Calculated properties

Q: What does hybrid DFT (HSE06) give for MgMnVF$_{6}$ (space group P4$_{2}$nm)?
A: The electronic permittivity is 2.20, the refractive index is 1.48, the birefringence is 0.027, the reflectance below the gap is 0.038 and the electronic polarisability is 7.48 Å³ per formula unit.

Q: What does HSE06 + SOC give for electrons in the conduction band of ZnGaAlSe$_{4}$ (space group I$\bar{4}$)?
A: The highest power factor over relaxation time (300 K) is 3.5 ×10¹⁰ W/(m K² s), the highest power factor over relaxation time (600 K) is 13 ×10¹⁰ W/(m K² s) and the highest power factor over relaxation time (900 K) is 27 ×10¹⁰ W/(m K² s).